DFT results

Stillinger-Weber (force field) predicts that Cd4ZnSSe4 in R3m has a bulk modulus B0 of 58 GPa.